According to PBEsol, a neutral interstitial N atom in ordered Ti<sub>2</sub>Ga<sub>0.5</sub>Al<sub>0.5</sub>C (space group P-6m2) (32-atom host supercell) has a DOS near E<sub>F</sub> (about ±0.4 eV) of 0.433 states/eV per atom. According to r²SCAN, a (10-10)-oriented surface of In<sub>3</sub>Al<sub>3</sub>SbP<sub>2</sub>As<sub>3</sub> (space group P31m) (18.6 Å thick) has a surface formation energy of 0.61 J/m^2. At the PBE level, a neutral H interstitial in TaWMo (space group I4mm) (27-atom cell) shows a DOS near E<sub>F</sub> (about ±0.4 eV) of 0.418 states/eV per atom. Experiment gives TaC (Fm-3m) a bulk modulus of 330 GPa. According to PBE, rock-salt TaC has a K<sub>0</sub> of 326 GPa. At the LDA level, the (110) surface of Li2AuGa (space group F-43m) (6.5 Å film) shows a DOS near E<sub>F</sub> (about ±0.2 eV) of 0.417 states/eV per atom. At the rVV10 level, Cl substituting for S in α-SnS (space group Pnma) (under +2.4% of biaxial strain in the (100) plane, 1 in 16) (remark: doubtful) shows a substitutional energy of 0.02 eV. According to PBE, a (010)-oriented surface of TiTa (space group Cmmm) (18.6 Å thick) has a surface formation energy of 2.06 J/m^2. According to PBE0, ZnCdHfGeO<sub>6</sub> (space group R3) has a theoretical energy gap of 4.73 eV. According to optB88-vdW, NbWS2Te2 (space group Pm) has a theoretical energy gap of 0.00 eV. According to MEAM (force field), Mn<sub>2</sub>FeCo<sub>5</sub> (space group I4/mmm) has a V/N of 11.3 A^3/atom. According to HSE06@PBE, the (100) surface of Li2Sr2CTe (space group Pmn21) (8.2 Å film) has an EA of 2.13 eV. According to PBE, a (111)-oriented surface of Al<sub>3</sub>Ag (space group Pm-3m) (9.4 Å thick) has a nearest-neighbor distance averaged over all atoms of 2.857 Å, an extent of the slab's atomic coordinates along the surface normal of 7.410 Å and a shortest nearest-neighbor distance of 2.851 Å. According to LDA, a (10-10)-oriented surface of wurtzite MgS (space group P6<sub>3</sub>mc) (10.5 Å thick) has an EA of 3.42 eV. At the r²SCAN level, a (11-20)-oriented surface of Mg<sub>2</sub>Sn<sub>2</sub>As<sub>3</sub> (space group R3m) (10.1 Å thick) shows a theoretical energy gap of 0.00 eV. According to rSCAN, a neutral Si vacancy in willemite-II Si<sub>3</sub>N<sub>4</sub> (28-atom host supercell) has a net spin magnetisation per cell of 4 Bohr magnetons and a largest on-site spin moment of 0.509 Bohr magnetons. According to MACE-MPA-0 (machine-learned potential), a neutral V vacancy in MoVS2Te2 (space group P3m1) (24-atom cell, from the pure elements) (remark: doubtful: it includes the strain energy of another functional's geometry) has a formation enthalpy of 2.25 eV. According to PBE, a (11-20)-oriented surface of TlGaPAs (space group P3m1) (10.2 Å thick) (remark: doubtful: it includes the strain energy of another functional's geometry) has a surface formation energy of 0.23 J/m^2. Experiment gives SiO2 (phase not stated) an electron affinity of 0.9 eV. At the PBEsol level, the (0001) surface of alpha-quartz SiO2 (space group P3121) (12.7 Å film) shows an EA of 4.60 eV. According to PBEsol, ordered Na<sub>1.5</sub>Li<sub>0.5</sub>CO<sub>3</sub> (space group Cm) (remark: doubtful: it includes the strain energy of another functional's geometry) has a formation energy from the elements of -1.78 eV atom⁻¹. At the optB88-vdW level, an atomically thin sheet of WMo<sub>2</sub>S<sub>3</sub>Se<sub>3</sub> (space group Cm) (2-layer slab) shows a theoretical E<sub>g</sub> (direct) of 0.961 eV. At the PBE level, Ca<sub>6</sub>As<sub>3</sub>BrCl<sub>2</sub> (space group P31m) shows a V/N of 30.6 A^3/atom. When bulk Si (Fd-3m) is measured, the smallest direct gap is 3.4 eV (300 K). At the rSCAN level, a (111)-oriented surface of Si (15.7 Å slab, dangling bonds saturated with H) shows a theoretical E<sub>g</sub> (direct) of 1.990 eV. According to r²SCAN, Hf3TiAl2C2 (space group P3m1) has a DOS near E<sub>F</sub> (about ±0.4 eV) of 0.310 states/eV per atom. At the LDA level, Bi<sub>2</sub>Sb<sub>2</sub>As<sub>3</sub>Br<sub>3</sub> (space group Cm) shows a DOS near E<sub>F</sub> (about ±0.2 eV) of 0.274 states/eV per atom. At the PBE level, GaAl<sub>2</sub>As<sub>3</sub> (space group I-4m2) shows an a of 4.066 Å, a length of lattice vector c of 17.21 Å, a mass per unit volume of 4.066 g/cc, a nearest-neighbor distance averaged over all atoms of 2.485 Å and a shortest nearest-neighbor distance of 2.482 Å. According to PBE, Sb4Se3Te3 (space group P-1) has an a of 4.202 Å, a lattice parameter b of 7.234 Å and a length of lattice vector c of 10.79 Å. According to PBE, TaRe2 (space group I4/mmm) (remark: doubtful: it includes the strain energy of another functional's geometry) has a formation energy from the elements of -0.08 eV atom⁻¹. At the PBE level, Fe<sub>2</sub>Co<sub>3</sub>Ga (space group P4/mmm) shows an a of 2.868 Å, a length of lattice vector c of 8.527 Å, a mass per unit volume of 8.483 g/cc, a nearest-neighbor distance averaged over all atoms of 2.459 Å and a mean interatomic distance between gallium and its 8 nearest neighbouring atoms of 2.516 Å. In the lab, Bi2Te3 (R-3m) shows an ionisation energy of 5.3 eV (photoemission threshold). At the vdW-DF-cx level, an atomically thin sheet of Bi<sub>2</sub>Te<sub>3</sub> (space group R-3m) (3-layer slab) shows a VBM depth below vacuum of 5.02 eV. According to PBE, a neutral Te vacancy in Pt2SSe2Te (space group Cm) (36-atom cell) has a DOS near E<sub>F</sub> (about ±0.4 eV) of 0.308 states/eV per atom. According to PBE+D3, Cd2HF3 (space group Pn-3m) has a m<sub>h</sub>* (harmonic average over directions) of 0.832 m₀. According to HSE06+D3(BJ)-ATM, a (11-20)-oriented surface of InGaZnO<sub>4</sub> (space group R3m) (8.4 Å thick) has a VBM depth below vacuum of 7.10 eV.